ordered SnS1.75Se0.25 (Cm) by r2SCAN+D3(BJ) -> frequency of the lowest Γ-point optical mode (negative values denote imaginary frequencies) 24.68 cm^-1